Calculated properties

r2SCAN predicts that the recoil ejection of SiI from the surface of H-terminated Si(111) (initially one H per surface Si) with 5.2 H atoms per nm² replaced by I (outward momentum normal to the surface imparted to the entire SiI moiety, attached via 3 Si–Si bonds with its Si lying 2.45 Å beneath the topmost atom, 1.15 nm² simulation cell, 0 K) has a mean length of its Si-Si bonds to the surface before the kick of 2.35 angstrom, a r(Si–I) within the group, before the kick of 2.46 angstrom and a sum of Bader charges over the group's atoms prior to recoil of -0.18 e.